β-PbF₂ (111) facet, reaction Pb(C2H5)2* → Pb vacancy + Pb(C2H5)2(g) at a top Pb atom (originally bonded to 7 F), 1.35 nm² cell; r2SCAN+rVV10 (remark: not checked against measurements; a state may be metastable; includes a rearrangement of the surface; may include a rearrangement of the surface; the vacancy's form may be peculiar to r2SCAN+rVV10); energy to desorb the etch product: 1.30 eV
(011̄2) surface of α-AlF₃ at its hexacoordinate site, reaction Al(dmae)3* → Al vacancy + Al(dmae)3(g) (dmae = 2-dimethylaminoethoxide) at a top Al atom (originally bonded to 6 F), 1.92 nm² cell; rev-vdW-DF2//r2SCAN+rVV10 (remark: not checked against measurements; a state may be metastable); energy to desorb the etch product: 5.34 eV
bare h-La₂O₃(0001) slab, reaction La(acnac)3* + 3 H* (on O) → La vacancy holding 3 H + La(acnac)3(g) (acnac = 4-iminopent-2-en-2-olate) at a top La atom (originally bonded to 6 O), 1.20 nm² cell; r2SCAN+rVV10 (remark: not checked against measurements; a state may be metastable; crowded by its periodic images); energy to desorb the etch product: 4.06 eV
CdF2(111), reaction CdBr2* → Cd vacancy + CdBr2(g) at a top Cd atom (originally bonded to 7 F), 1.50 nm² cell; r2SCAN+rVV10 (remark: not checked against measurements); energy to desorb the etch product: 4.60 eV
CuCl₂(001) slab, reaction Cu(NMe2)2* → Cu vacancy + Cu(NMe2)2(g) at a top Cu atom (originally bonded to 4 Cl), 1.67 nm² cell; HSE06-D3(BJ)//r2SCAN+rVV10 (remark: not checked against measurements; a lower magnetic state may exist; a state may be metastable; another spin state is close in energy; its electronic state is in doubt); energy to desorb the etch product: 2.80 eV
clean MgO(100), reaction MgCl2(THF)2* + 2 H* (on O) → Mg vacancy holding 2 H + MgCl2(THF)2(g) at a top Mg atom (originally bonded to 5 O), 1.41 nm² cell; RPBE//r2SCAN+rVV10 (remark: not checked against measurements; a state may be metastable); energy to desorb the etch product: -0.06 eV
β-ZrF₄(100) bearing one additional ZrF₄ unit, reaction ZrBr2* + 2 F* → ZrF2Br2(g) at the added Zr atom (originally bonded to 6 F), 1.54 nm² cell; rev-vdW-DF2//r2SCAN+rVV10 (remark: not checked against measurements); energy to desorb the etch product: 1.10 eV
CoCl₂(101̄4) carrying one additional CoCl₂ formula unit, reaction Co(OCH3)2* → Co(OCH3)2(g) at the added Co atom (originally bonded to 4 Cl), 1.49 nm² cell; r2SCAN+rVV10 (remark: not checked against measurements); energy to desorb the etch product: 2.30 eV
F-terminated α-Al₂O₃(0001) (10.2 F/nm²), reaction Al(CH3CN)2* + 3 F* → Al vacancy + AlF3(CH3CN)2(g) at a top Al atom (originally bonded to 3 F and 3 O), in a rebuilt form of the surface, 1.37 nm² cell; HSE06-D3(BJ)//r2SCAN+rVV10 (remark: not checked against measurements; a state may be metastable; the surface has many rebuilt forms, and lower ones may exist); energy to desorb the etch product: 5.77 eV
LaF₃(0001) slab, reaction La(NH2)2* + F* → La vacancy + LaF(NH2)2(g) at a top La atom (originally bonded to 9 F), 1.33 nm² cell; RPBE//r2SCAN+rVV10 (remark: not checked against measurements; a state may be metastable); energy to desorb the etch product: 2.77 eV
AgCl(100), reaction Ag(DME)* + Cl* → Ag vacancy + AgCl(DME)(g) (DME = 1,2-dimethoxyethane) at a top Ag atom (originally bonded to 4 Cl), 1.81 nm² cell; RPBE//r2SCAN+rVV10 (remark: not checked against measurements; the whole slab distorted, so it may not be the real surface); energy to desorb the etch product: -0.04 eV
GaF₃(011̄2) carrying one additional GaF₃ formula unit, reaction Ga(C2H5)3* → Ga(C2H5)3(g) at the added Ga atom (originally bonded to 6 F), 2.01 nm² cell; RPBE//r2SCAN+rVV10 (remark: not checked against measurements; a state may be metastable); energy to desorb the etch product: 0.67 eV